First-principles data

Crystal; Space group; Functional; Minimum first-shell coordination distance d_min of Mo [Å]; First-shell Mo bond distance (max.) [Å]
chromium bismuth molybdenum antimonide (CrBiMoSb3); Pm, monoclinic; DFT-PBEsol; 2.708; 2.815
tungsten molybdenum silicide (W3MoSi8); P2/m, monoclinic; DFT-r2SCAN; 2.607; 2.615
W2Mo2S5Te3; Cm, monoclinic; PBE+D3(BJ); 2.403; 2.732
HfMoO5; Pm; DFT-PBE; 1.775; 2.215
intermetallic MoFeAl6; C2/m, monoclinic; DFT-PBEsol; 2.716; 2.830
niobium tungsten molybdenum silicide (NbW2MoSi8); P2/m, monoclinic; DFT (LDA); 2.604; 2.624
Ti5MoN6; C2/m; DFT-r2SCAN; 2.128; 2.190
intermetallic Mo3Mn3IrPt; Pm, monoclinic; DFT (LDA); 2.454; 2.884
intermetallic W2Mo2Ru3Rh; Pm, monoclinic; DFT-r2SCAN; 2.719; 2.764